Computed values

Within N12, CsRbK2OI2 [I4mm] is found to have a K_0 of 10 GPa.
Within SevenNet-l3i5 (machine-learned potential), L12 Pt3Ag [Pm-3m] (remark: without LO-TO splitting) is found to have a highest phonon wavenumber at q = 0 (without LO–TO splitting) of 173 cm⁻¹.
Within DFT-PBEsol, AlGa3P4 [Amm2] is found to have an average high-frequency dielectric constant of 9.550 and an orientationally averaged refractive index in the long-wavelength limit of 3.090.
Within DFT-PBEsol, ordered In0.4Ga0.2Al0.4As [R3m] is found to have a lowest zone-centre optic mode frequency (negative when imaginary) of 34.45 cm⁻¹, an isotropic average of the lattice thermal conductivity tensor at 300 K of 15.31 W m⁻¹ K⁻¹, a κ_lat ⊥ c at 300 K of 18.20 W m⁻¹ K⁻¹ and a κ_l,avg (300 K, no isotope scattering) of 15.36 W m⁻¹ K⁻¹.
Hf3Si3N8 [R-3m] was studied in optB88-vdW, where its conduction-band effective mass equals 0.49 mₑ.
Within DFT-PBEsol, Ca2Pd2Si [Immm] (remark: doubtful) is found to have a N(E) within ~0.2 eV of E_F of 0.499 states/eV per atom.
Within LAK, ordered Hf0.5Ti0.5Al [Cmmm] is found to have a N(E) within ~0.4 eV of E_F of 0.719 states/eV per atom.
Within MACE-MPA-0 (machine-learned potential), MgTiGa6 [P4/mmm] is found to have a lowest zone-centre optic mode frequency (negative when imaginary) of 70.29 cm⁻¹.
Within DFT-HSE06, Ti2CB [P-3m1] is found to have a theoretical E_g of 0.00 eV.
Ce2Fe3CoP4 [C222] was studied in DFT-HSE06, where its formation energy equals -0.69 eV per atom.
TiRuZnSn [I-4m2] was studied in DFT-PBEsol, where its theoretical density equals 8.873 g cm⁻³, its mean nearest-neighbor separation equals 2.744 Å, its lattice constant a equals 4.201 Å, its cell length c equals 7.063 Å and its mean distance between the zinc site and the 12 closest atoms equals 2.820 Å.
KNa2BN2 [I4/mmm] was studied in RPA@r²SCAN, where its formation energy equals -0.62 eV per atom.
Within r²SCAN+SOC, SrCaAu2Zn [Imm2] (+2% [001] uniaxial strain) is found to have a theoretical E_g of 0.00 eV.
TiCuGeSi [P4/nmm] was studied in DFT (LDA), where its N(E) within ~0.2 eV of E_F equals 0.499 states/eV per atom.
Ga2AlSbAs2 [C222] was studied in r²SCAN+SOC, where its formation energy equals 0.05 eV per atom.
cobalt(II) telluride [P63/mmc] (in the CrTe lattice) was studied in MACE-MPA-0 (machine-learned potential), where its lowest zone-centre optic mode frequency (negative when imaginary) equals -31.82 cm⁻¹.
Within r²SCAN+rVV10, ordered CdS0.875Se0.125 [P3m1] is found to have a V/N of 25.4 Å³ per atom.
VWTi2Si4 [Pmm2] was studied in HISS, where its theoretical E_g equals 0.00 eV.
Within DFT-PBEsol, LiIrSe2 [R-3m] (+3% biaxial (11-20) strain at constant perpendicular cell length) (remark: doubtful) is found to have an average high-frequency dielectric constant of 13.90 and an orientationally averaged refractive index in the long-wavelength limit of 3.728.
AlNbO4 [P2/c] (+1% biaxial strain in the (100) plane) was studied in DFT-r2SCAN, where its theoretical E_g (direct) equals 3.769 eV.
Within MACE-MPA-0 (machine-learned potential), Ti2CoNi3Al6 [I4mm] is found to have a Hill-averaged shear modulus G_H of 81.77 GPa, a VRH Young's modulus of 208.0 GPa, a frequency of the highest optical mode at Γ in the computed cell of 342.8 cm⁻¹, a mixing energy relative to TiNi2Al3 and TiCo2Al3 in the P4/mmm structure of 2.660 meV/atom, a ν_H of 0.272 and an isotropic aggregate V_P of 7.130 km s⁻¹.
Cd3Pt4Al [I4/mmm] was studied in DFT-PBEsol, where its lowest zone-centre optic mode frequency (negative when imaginary) equals 67.18 cm⁻¹.
Within SOGGA, ordered MgSnP1.5As0.5 [C2] (+0.75% (001) biaxial strain) is found to have a V/N of 25.4 Å³ per atom.
Within DFT-PBEsol, Zr4GaSnN2 [P-6m2] (remark: without LO-TO splitting) is found to have a highest phonon wavenumber at q = 0 (without LO–TO splitting) of 526 cm⁻¹.
Hg3AsClI2 [Pm] was studied in SCAN+rVV10, where its V/N equals 32.1 Å³ per atom.
Within mBEEF, CdGa2O4 [P-42m] (+2.4% biaxial strain in the (001) plane, other dimensions held) is found to have a strain energy of 16.76 meV/atom and a direction-averaged in-plane stress σ_ip (positive for tension) of 5.138 GPa.
Measurements on SrMoO4 (I41/a) find a static permittivity of 9.49 (ceramic, microwave frequency). Within DFT-PBEsol, strontium molybdate [C2/c] (remark: doubtful: it relaxed to a cell whose proportions differ from the given one's by over 8%) is found to have a static ε_r of 11.8.
MnGaAl [P42/mmc] was studied in DFT-PBEsol, where its lowest zone-centre optic mode frequency (negative when imaginary) equals 109.4 cm⁻¹.
LaInF6 [Fm-3m] was studied in WC, where its conduction-band effective mass equals 0.83 mₑ.
LiAgGa2Se4 [I-4] was studied in MACE-MPA-0 (machine-learned potential), where its lowest zone-centre optic mode frequency (negative when imaginary) equals 43.46 cm⁻¹.
Within DFT-r2SCAN, Ta3Ru [P4/mmm] is found to have a N(E) within ~0.2 eV of E_F of 0.374 states/eV per atom and an average v_F of 6.191 10⁵ m/s.
Within MACE-MPA-0 (machine-learned potential), Li2CdGeSe2Te2 [Fmm2] (remark: without LO-TO splitting) is found to have a highest phonon wavenumber at q = 0 (without LO–TO splitting) of 335 cm⁻¹.